[HSE06 on r2SCAN geometries] non-crystalline In–Ga–Zn oxide with [In]:[Ga]:[Zn] = 1:3:6, O atom (bonded to 2 Ga and 1 Zn; 3.97 Å from the defect) at interstitial H (charge -1; as H on metal; nearest metals Zn at 1.7 Å, Ga at 1.7 Å, Zn at 2.5 Å, Zn at 2.9 Å and Zn at 3.1 Å) (remark: such values missed their lab check; a learned potential made the glass; usually not the lowest form at this charge): NQCC C_Q for ¹⁷O = 4.44 MHz